BEEF-vdW gives CaZnGe (P63/mmc) an electronic density of states near the Fermi level (within about 0.2 eV) of 0.240 states/eV per atom.